{"compound": "NiCu3", "space_group": "Cmmm", "method": "WC", "density of states within about 0.2 eV of the Fermi energy [states/eV per atom]": 0.515, "average electron speed at the Fermi level [10⁵ m/s]": 5.426}